Computed values

Compound & Case & Method & Mean length of its O-Al bonds to the surface before the kick [Å] & Bader charge on the kicked O atom before the kick [e] & Mean Bader charge ⟨q_Al⟩ of its bonding partners before the recoil [e] \\
\hline
fluorinated α-Al$_2$O$_3$(1$\bar{1}$02) with 8.2 terminal F and 8.2 bridging F per nm² & recoil ejection of O from the surface, O recoil perpendicular to and away from the surface, site 2.41 Å below the outermost atom, 4 O–Al surface bonds, cell area 1.22 nm², 0 K & DFT (r2SCAN) & 1.92 & -1.66 & 2.51 \\